{"compound": "scheelite-type BaWO4", "space_group": "I41/a", "system": "+6.75% shear strain between [001] and [110]", "method": "DFT (r2SCAN)", "calculated band gap [eV]": 5.11}
{"compound": "LiCa2AlSe4 (lithium calcium aluminum selenide)", "space_group": "I-4", "method": "sX-LDA", "calculated band gap [eV]": 3.48}
{"compound": "SrCa3SiGe", "space_group": "P1", "method": "DFT (PBEsol)", "calculated band gap [eV]": 0.32}
{"compound": "BiMoN3 (bismuth molybdenum nitride)", "space_group": "Ama2", "system": "uniaxial [100] strain of +2%", "method": "DFT (PBEsol)", "calculated band gap [eV]": 0.56}
{"compound": "Ga3AlPAs3", "space_group": "Pmm2", "system": "using the Ga3AlPSb3 cell parameters", "method": "HSE12s+SOC", "calculated band gap [eV]": 0.48}
{"compound": "Cd5ZnS5Te", "space_group": "P3m1", "method": "WC", "calculated band gap [eV]": 0.00}
{"compound": "intermetallic ScMnPt2", "space_group": "P4/mmm", "system": "(001) biaxial strain, ε = -3.6%", "method": "PBEsol+DMFT", "calculated band gap [eV]": 0.00}
{"compound": "Fe2PdB2 (iron palladium boride)", "space_group": "P4/mbm", "method": "hybrid DFT (HSE06)", "calculated band gap [eV]": 0.00}